Simulation summary

Calculations on Mg₄Ge₂SnSiN₈ in #5 with DFT (LDA) (remark: doubtful: it includes the strain energy of another functional's geometry) yield an energy of mixing from Mg2GeSiN4 and Mg2GeSnN4 in the I-4 structure of 25.17 meV/atom.